Simulation summary

1. AuBaGe in P63/mmc: r2SCAN, for the best-conducting or the mean polarisation energy of the first plasmon for the polarisation of highest conductivity or averaged over polarisations 2.92 eV
2. Ta2BS2 in P-3m1, wavelength: 633, thickness: 10: PBE, for the best-conducting or the mean polarisation energy of the first plasmon for the polarisation of highest conductivity or averaged over polarisations 20.52 eV
3. Nb3HgS6 in P-6m2, wavelength: 555, thickness: 200: r2SCAN, for the best-conducting or the mean polarisation (remark: above a zero of ε1 at 1.48 eV that is too damped to count) energy of the first plasmon for the polarisation of highest conductivity or averaged over polarisations 20.49 eV
4. CdPdSb in F-43m: r2SCAN, for the best-conducting or the mean polarisation (remark: above a zero of ε1 at 1.78 eV that is too damped to count) energy of the first plasmon for the polarisation of highest conductivity or averaged over polarisations 12.28 eV
5. Pd5HgIn4 in P4/mmm: r2SCAN, for the best-conducting or the mean polarisation energy of the first plasmon for the polarisation of highest conductivity or averaged over polarisations 11.33 eV
6. PtGaSi in F-43m, wavelength: 633, thickness: 10: PBEsol, for the best-conducting or the mean polarisation energy of the first plasmon for the polarisation of highest conductivity or averaged over polarisations 17.80 eV
7. ZnPd2Li3Si2 in R3m: r2SCAN, for the best-conducting or the mean polarisation energy of the first plasmon for the polarisation of highest conductivity or averaged over polarisations 2.41 eV
8. Li2Mg4Hf9N14 in P-3m1, wavelength: 633, thickness: 10: r2SCAN, for the best-conducting or the mean polarisation energy of the first plasmon for the polarisation of highest conductivity or averaged over polarisations 1.91 eV
9. Sn2In2Hg in P21/m: r2SCAN+rVV10, for the best-conducting or the mean polarisation energy of the first plasmon for the polarisation of highest conductivity or averaged over polarisations 11.95 eV
10. Cu3Mg2Si in P63/mmc: r2SCAN, for the best-conducting or the mean polarisation (remark: above a zero of ε1 at 1.25 eV that is too damped to count) energy of the first plasmon for the polarisation of highest conductivity or averaged over polarisations 16.07 eV
11. BiIn in P4/nmm: r2SCAN+rVV10, for the best-conducting or the mean polarisation energy of the first plasmon for the polarisation of highest conductivity or averaged over polarisations 11.62 eV
12. SrMg4P in Cmcm: r2SCAN, for the best-conducting or the mean polarisation energy of the first plasmon for the polarisation of highest conductivity or averaged over polarisations 12.44 eV
13. HfTe3 in C2/m: r2SCAN, for the best-conducting or the mean polarisation energy of the first plasmon for the polarisation of highest conductivity or averaged over polarisations 17.74 eV
14. SrSb3 in Pm-3m: r2SCAN+rVV10, for the best-conducting or the mean polarisation energy of the first plasmon for the polarisation of highest conductivity or averaged over polarisations 14.51 eV
15. MnP-type PdSi in Pnma: r2SCAN, for the best-conducting or the mean polarisation energy of the first plasmon for the polarisation of highest conductivity or averaged over polarisations 19.68 eV
16. Zr4CN3 in R-3m: r2SCAN, for the best-conducting or the mean polarisation (remark: above a zero of ε1 at 2.61 eV that is too damped to count) energy of the first plasmon for the polarisation of highest conductivity or averaged over polarisations 15.23 eV
17. Ca8Pd7 in Pm-3m: r2SCAN, for the best-conducting or the mean polarisation (remark: above a zero of ε1 at 3.60 eV that is too damped to count) energy of the first plasmon for the polarisation of highest conductivity or averaged over polarisations 9.66 eV
18. Ti4AlN5 in I4/mmm: r2SCAN, for the best-conducting or the mean polarisation (remark: above a zero of ε1 at 2.65 eV that is too damped to count) energy of the first plasmon for the polarisation of highest conductivity or averaged over polarisations 12.68 eV
19. GaCuSr in P-6m2: r2SCAN, for the best-conducting or the mean polarisation (remark: above a zero of ε1 at 3.37 eV that is too damped to count) energy of the first plasmon for the polarisation of highest conductivity or averaged over polarisations 10.72 eV
20. SnLi3 in P3m1: r2SCAN, for the best-conducting or the mean polarisation (remark: above a zero of ε1 at 1.23 eV that is too damped to count) energy of the first plasmon for the polarisation of highest conductivity or averaged over polarisations 12.05 eV
21. ZnAuCa in Pnma: r2SCAN+rVV10, for the best-conducting or the mean polarisation (remark: above a zero of ε1 at 3.96 eV that is too damped to count) energy of the first plasmon for the polarisation of highest conductivity or averaged over polarisations 8.84 eV
22. Tl2Te2Br in Immm: r2SCAN+rVV10, for the best-conducting or the mean polarisation energy of the first plasmon for the polarisation of highest conductivity or averaged over polarisations 2.63 eV
23. fluorite-type PtGa2 in Fm-3m: r2SCAN, for the best-conducting or the mean polarisation energy of the first plasmon for the polarisation of highest conductivity or averaged over polarisations 14.85 eV
24. Ba2YIrO6 in Fm-3m: r2SCAN, for the best-conducting or the mean polarisation energy of the first plasmon for the polarisation of highest conductivity or averaged over polarisations 0.98 eV
25. ordered Ca2Mg0.5Hg2.5 in P4/mmm: r2SCAN, for the best-conducting or the mean polarisation energy of the first plasmon for the polarisation of highest conductivity or averaged over polarisations 7.21 eV
26. Ba3N4 in Immm: r2SCAN+rVV10, for the best-conducting or the mean polarisation energy of the first plasmon for the polarisation of highest conductivity or averaged over polarisations 2.68 eV
27. ThCoP in P-6m2: r2SCAN, for the best-conducting or the mean polarisation energy of the first plasmon for the polarisation of highest conductivity or averaged over polarisations 8.01 eV
28. Mg2B in Pnma, wavelength: 250, thickness: 10: PBEsol, for the best-conducting or the mean polarisation energy of the first plasmon for the polarisation of highest conductivity or averaged over polarisations 13.98 eV
29. IrAg2Cl6 in R-3: r2SCAN, for the best-conducting or the mean polarisation energy of the first plasmon for the polarisation of highest conductivity or averaged over polarisations 1.08 eV
30. InAuLiNa in F-43m: r2SCAN, for the best-conducting or the mean polarisation energy of the first plasmon for the polarisation of highest conductivity or averaged over polarisations 2.65 eV
31. Nb4NaO6 in P4/mmm: r2SCAN, for the best-conducting or the mean polarisation energy of the first plasmon for the polarisation of highest conductivity or averaged over polarisations 12.72 eV
32. ordered InSe0.5S0.5 in R-3m: r2SCAN, for the best-conducting or the mean polarisation energy of the first plasmon for the polarisation of highest conductivity or averaged over polarisations 1.94 eV